Computed values

DFT (r2SCAN) predicts that Au4Mg4Sc3 in Immm has a ρλ product along the least favorable axis of 25.8 ×10⁻¹⁶ Ω m².

DFT (r2SCAN) gives Cu2GaPd5 in Pbam a ρλ product along the least favorable axis of 21.8 ×10⁻¹⁶ Ω m².

DFT (r2SCAN) predicts that Ni3P4PtY2 in P-4m2 has a ρλ product along the least favorable axis of 31.0 ×10⁻¹⁶ Ω m².

DFT (r2SCAN) gives La4In3Sn in Pmm2 a ρλ product along the least favorable axis of 69.0 ×10⁻¹⁶ Ω m² and a degree of spin polarization of the current of 40 %.